Calculated properties

We ran DFT-PBEsol on WMo2Si6 in #69 and found that its volume per atom is 13 Å³ per atom. When CaIrInGa2Al in Pmma is calculated with DFT-r2SCAN, the volume per atom is 19 Å³ per atom. We ran DFT-r2SCAN on CrIrNi in #11 and found that its volume per atom is 12 Å³ per atom. When Ti2Os3RuSi2 in Pn-3m is calculated with PET-OMAD-S (machine-learned potential), the volume per atom is 13 Å³ per atom.